Simulation summary

ωB97X-D3(BJ) predicts that gaseous TeCl4⁻ (doublet, anion of: tellurium tetrachloride) has an energy of zero-point vibrations of 0.102 eV, a minimum harmonic frequency ω_min of 43 cm⁻¹ and a highest harmonic vibrational frequency of 310 cm⁻¹. a collision-limit estimate on CCSD(T)//PBE0-D3(BJ) predicts that the gas-phase reaction ZrCl3(SMe) → ZrCl3 + SMe (remark: not checked against measurements) has a log10 of the upper-bound first-order rate constant (s⁻¹) in the high-pressure limit at 200 °C of -19.9, a log10 of the upper-bound first-order rate constant (s⁻¹) in the high-pressure limit at 300 °C of -13.3 and a log10 of the upper-bound first-order rate constant (s⁻¹) in the high-pressure limit at 400 °C of -8.6. ωB97X-D3(BJ) predicts that gaseous AlH(AsH3)⁺ (doublet, cation of: (arsine)hydridoaluminium) has an energy of zero-point vibrations of 0.835 eV, a minimum harmonic frequency ω_min of 59 cm⁻¹ and a highest harmonic vibrational frequency of 2393 cm⁻¹. PBEsol on r²SCAN+rVV10 geometries gives perovskite-type SrTiO3 in which hafnium replaces 1 of the titanium atoms in 4 formula units ((001) layer biaxially strained by -2%, P4 space group, pseudocubic a axis no longer than b) (remark: this method missed its lab check; for one orientation of the dopants) an electronic dielectric constant along a of 5.68, an ε∞ along b of 5.68 and an ε∞ along c of 5.39. HSE06 on r²SCAN geometries predicts that an O atom (bonded to 1 In, 1 Ga and 2 Zn at 1.93 to 2.17 Å) in amorphous oxide with a metal composition of In:Ga:Zn = 5:1:3 (quenched structure 4, no defects) (remark: such values missed their lab check; a learned potential made the glass) has a ¹⁷O quadrupolar coupling constant C_Q of 2.18 MHz. rev-vdW-DF2 predicts that the reaction Al(N(CH3)2)3Cl* → Al(N(CH3)2)2Cl* + N(CH3)2* on Al-terminated Al3Ti(110) has a dTS(Al-N), breaking bond of 2.88 angstrom, a ν‡ (magnitude of the imaginary frequency, fixed slab) of 73 cm⁻¹, a total net Bader charge of the adsorbed species in the TS geometry of -1.63 e and a change in forward activation energy on including zero-point energy of -0.07 eV. rev-vdW-DF2 gives the surface reaction HF(ads) → F(ads) + H(ads) on Ir(211) a dTS(F-H), breaking bond of 1.25 angstrom, a ν‡ (magnitude of the imaginary frequency, fixed slab) of 1001 cm⁻¹, a total net Bader charge of the adsorbed species in the TS geometry of -0.26 e and a change in forward activation energy on including zero-point energy of -0.14 eV. r2SCAN meta-GGA gives phosphorus-vacancy-assisted migration of phosphorus-site arsenic in zinc-blende InP in No. 216 (path: the lowest for long-range travel, charge +1) (remark: a rival form or path lies close; this method missed its lab check) an activation energy for migration under hydrostatic strain, volume change -1.5% of 2.467 eV, an activation energy for migration under hydrostatic strain, volume change +1.5% of 2.341 eV, an Em at -2% biaxial (001) in-plane strain, most favourable orientation of 2.161 eV, an Em at +2% biaxial (001) in-plane strain, most favourable orientation of 2.129 eV, an Em under [110] uniaxial stress at -1% strain (most favourable orientation) of 2.392 eV and an Em under [110] uniaxial stress at +1% strain (most favourable orientation) of 2.321 eV. ωB97M-V//ωB97X-D3(BJ) predicts that the gas-phase ion-pair process e⁻ + Zr(OH)4 → Zr(OH)3⁺ + OH⁻ + e⁻ (remark: not checked against measurements) has a thermodynamic threshold energy at 0 K of 10.00 eV. DD-PBE0 gives Cl on O's site in amorphous InGaZnO4 (at an O site originally bonded to Ga at 1.82 Å, In at 2.10 Å, In at 2.11 Å) (remark: a learned potential made the glass; not checked against measurements; one site in one model) a transition level ε(+/−) measured down from the CBM of -0.39 eV. rev-vdW-DF2//r²SCAN+rVV10 gives bis(tert-butylimido)bis(dimethylamido)molybdenum adsorbed on a full inhibitor layer of acetylacetone (enol) (bound by Hacac + NH2* → C5H7O2* + NH3; 3.4 per nm²), less one molecule per cell, on amorphous Si3N4 film surface with NH2 and NH site densities of 4.3 and 4.3 nm⁻², respectively (in-plane cell area 1.16 nm²) (remark: not checked against measurements; crowded by its periodic images; one patch of a glass that a learned potential made; the slab has a lower form) an E_ads of the molecule (negative = bound) of -0.79 eV. HSE06 ΔSCF on r²SCAN+rVV10 geometries gives a C atom (in C6H16N, which has no bond to the surface; bonded to 2 H, N and C; one of 3 alike) of reacted NEt3 (turned into C6H16N (with H from the slab, with no bond to the surface)) on non-crystalline SiO2 carrying 4.1 OH per nm² of surface (0.69 nm⁻² coverage) (remark: its lab check passed, but had no case like this; one small patch, and a learned potential made the glass; the surface is metastable, as it has a lower form; other products may be lower) a C 1s binding energy (referenced to the vacuum level of the adsorbate-free surface, calibrated to one measured line) of 291.86 eV. a mean-field microkinetic model on rev-vdW-DF2 (worse than guessing on published processes) predicts that thermal ALD of molybdenum films on Mo(110) from MoO2I2, with B2H6 as the second reactant (doses: 10 Pa for 2 s then 100 Pa for 10 s, with 5 s purges) (remark: this model missed its lab check; saturation is unsure, as dense layers rebuild the surface; no growth of Mo, with solid B6O favoured; that may be false, as this functional puts deposition too far uphill) has a net areal density of Mo atoms added per cycle at 100 °C of 0.00 atoms/nm². r²SCAN-D4//ωB97X-D3(BJ) gives the gas-phase dissociation Ta(NtBu)(NEt2) → Ta(NEt2) + NtBu (remark: not checked against measurements) a bond dissociation energy at 0 K of 5.81 eV. harmonic transition-state theory on rev-vdW-DF2 predicts that the reaction Ta(CO)* → Ta* + CO* on Si-terminated TaSi2(10-12) (remark: this method missed its lab check on barriers) has a log10 of the site-normalized backward rate constant in s⁻¹ at unit coverages, 300 °C of 9.8. LAK on r²SCAN geometries predicts that an In atom (neighbours O at 2.08, 2.08, 2.10 and 2.24 Å; nearest metal Zn at 3.18 Å; 1.9 Å from the defect) with the most spin in its sphere at an O vacancy (charge +1; the missing O was bonded to 3 In; nearest metals In at 1.9 Å, In at 2.1 Å, In at 2.2 Å, Zn at 3.5 Å and Zn at 3.6 Å) in amorphous In-Zn oxide (In:Zn = 2:1) (remark: a learned potential made the glass; the structure isn't a minimum in HSE06; it may ionize in a larger cell; this form is never the stable one in HSE06) has a s-projected atomic spin population (PAW sphere) of 0.070 electrons, a p contribution to the atom's net spin in its projector augmented-wave (PAW) sphere of 0.057 electrons and a d-projected spin population within the atomic PAW sphere of 0.005 electrons. r²SCAN+rVV10 + transition-state theory with a kT/h prefactor gives V_O near the a-Al2O3/a-InGaZn4O7 interface (2.6 Å into the amorphous InGaZn4O7 from interface 2, total charge 0, reaction: the O vacancy + H2 → 2 H on its cations) (remark: one path at one site in one model; not checked against measurements) a common logarithm of the zero-point-corrected back-reaction rate in s⁻¹ at 125 °C of -1.5 and a common logarithm of the zero-point-corrected back-reaction rate in s⁻¹ at 400 °C of 4.6. PBEsol on r²SCAN geometries predicts that an extra Li atom in amorphous SiO2 with one OH group to six Si (charge +1, mean over cells) (remark: not checked against measurements; the glass is a bond-switching model) has a ΔE‡ for 10 Å migration from the lowest-energy site of 0.73 eV. B2GP-PLYP-D3(BJ)//ωB97X-D3(BJ) predicts that electron-impact ion-pair formation from gas-phase YCl2Br giving YCl2⁺ and Br⁻ (remark: not checked against measurements) has a thermodynamic threshold energy at 0 K of 8.01 eV. RPBE//rev-vdW-DF2 predicts that SiH3Cl surface species on a Mo3Si(110) slab with silicon termination (remark: the same calculation in rev-vdW-DF2 missed its lab check on binding energies) has a free energy of adsorption with harmonic vibrational contributions at 200 °C and 10 Pa of 0.36 eV, a free energy of adsorption with harmonic vibrational contributions at 300 °C and 10 Pa of 0.61 eV and a free energy of adsorption with harmonic vibrational contributions at 400 °C and 10 Pa of 0.87 eV. r²SCAN-D4/SMD//B3LYP-D4 gives the attack of aqueous HF2⁻ on the SiGe cluster model SiH2(OH)-Si(SiH3)(GeH3)2 with cleavage of the Si–Si bond (microsolvated by 3 extra waters, 1 mol/L etchant, associative route) (remark: this method missed its lab check; the change with temperature is unreliable) a common logarithm of the transition-state theory (TST) rate per bond per second in 1 molar etchant at 80 °C of 4.7. DFT (PBEsol) gives C16 RhZr2 (crystal structure from r2SCAN) (remark: the lattice has imaginary phonons at 295 K in one or more functionals) a resistivity–mean free path product for transport along a, constant-λ approximation of 10.5 ×10⁻¹⁶ Ω m², a ρλ along the c axis at constant λ of 11.5 ×10⁻¹⁶ Ω m² and a ρλ product (constant mean free path, from the direction-averaged conductivity) of 10.8 ×10⁻¹⁶ Ω m². CCSD(T)//ωB97X-D3(BJ) predicts that gas-phase ligand exchange between CoCl2 and AlH3 to form CoHCl and AlH2Cl (remark: not checked against measurements) has an enthalpy of reaction at 298 K of -7.1 kJ/mol. rev-vdW-DF2 gives Rh(C2H4)Cl2 on the mixed aluminum/rhodium-terminated RhAl (110) surface (remark: some starts fell apart, so it may be short-lived) an internal C-C bond length of the adsorbate of 1.39 angstrom and a d_max(Rh-Cl) within the adsorbate of 2.42 angstrom. CCSD(T)//PBE0-D3(BJ) predicts that the gas-phase reaction MoCp(allyl)(CO)2 → MoCp(allyl)(CO) + CO (remark: a ground state's spin is unsure) has a bond dissociation enthalpy (BDE) at 298 K of 197.9 kJ/mol. transition-state theory on rev-vdW-DF2//r²SCAN+rVV10 gives the reaction Mo(MeCp)(CO)2(NO) → O* + C8H7MoNO2* (Mo(MeCp)(CO)2(NO) = dicarbonyl(methylcyclopentadienyl)(nitrosyl)molybdenum) at a full inhibitor layer of butanethiol (bound by BuSH → C4H9S* + ½ H2; 5.6 per nm²) on bare TiN(100) surface (in-plane cell area 1.78 nm², pressure of the gas 10 Pa) (remark: not checked against measurements; a structure isn't fully relaxed; from a constrained structure, not a true saddle; the final products' energy is unknown; the inhibitors move aside, over an unknown barrier; the reference layer relaxed to a lower form; the top may be a constrained point on the way into the layer; with estimated vibrations) a base-10 logarithm of the per-site net rate in s⁻¹ at 150 °C, assuming no competing reactions of -73.7, a base-10 logarithm of the per-site net rate in s⁻¹ at 250 °C, assuming no competing reactions of -60.3 and a base-10 logarithm of the per-site net rate in s⁻¹ at 350 °C, assuming no competing reactions of -51.2. r²SCAN with HSE06 band edges predicts that an interstitial lithium atom (Li_i) in A-La2O3 (using elemental reference phases for the atomic chemical potentials) (remark: a lower state may be missing; not checked against measurements) has a formation energy with the Fermi level at midgap of -0.08 eV and a stable charge state q at midgap EF of 1 e. scalar-relativistic r²SCAN predicts that an isolated neutral La–La atom pair (ΔE = E_pair − ΣE_atom, lowest electronic state identified) (remark: not checked against measurements) has a V(r = 0.35 Å) of 11120.1 eV, a V(r = 0.4 Å) of 7651.8 eV, a V(r = 0.45 Å) of 5424.1 eV, a V(r = 0.5 Å) of 3825.6 eV, a V(r = 0.6 Å) of 2082.4 eV and a V(r = 0.7 Å) of 1251.4 eV. a collision-limit estimate on r²SCAN-D4//PBE0-D3(BJ) predicts that the gas-phase reaction ZnMe(iBu) → ZnMe + iBu (remark: not checked against measurements) has a log10 of the upper-bound first-order rate constant (s⁻¹) in the high-pressure limit at 200 °C of -10.9, a log10 of the upper-bound first-order rate constant (s⁻¹) in the high-pressure limit at 300 °C of -5.7 and a log10 of the upper-bound first-order rate constant (s⁻¹) in the high-pressure limit at 400 °C of -2.0. harmonic free energies on optB88-vdW//rev-vdW-DF2 predicts that the HfSi(210) slab (bulk axes b < c < a) with a layer of Br adatoms on its Si-terminated surface (slab cell with a surface area of 1.07 nm²) (remark: not checked against measurements; rough, and ignores reactions) has an equilibrium θ under Br2 (10 Pa, 200 °C) of 8.4 per nm², an equilibrium θ under Br2 (10 Pa, 300 °C) of 7.5 per nm² and an equilibrium θ under Br2 (10 Pa, 400 °C) of 7.5 per nm². HSE06 on r²SCAN geometries predicts that an In atom (bonded to 5 O at 2.07 to 2.29 Å) in amorphous oxide with a metal composition of In:Ga:Zn = 10:1:1 (quenched structure 3, no defects) (remark: such values missed their lab check, which had only other elements; a learned potential made the glass) has a ¹¹⁵In nuclear quadrupole coupling constant (C_Q) of 132 MHz. r²SCAN+rVV10 gives rutile TiO2 with 1 Ti replaced by In and 1 O by Cl in a supercell of 8 formula units (lowest-energy configuration found, relaxed to zero stress, space group Cm) (remark: not checked against measurements) an average Ti–ligand bond length of 1.930 angstrom, a length of the shortest bond to any titanium atom of 1.780 angstrom, an ECoN(Ti) of 5.2, a Δr_max(Ti) from the ideal site of 0.39 angstrom, an average In–ligand bond length of 2.162 angstrom and a length of the shortest bond to any indium atom of 2.145 angstrom.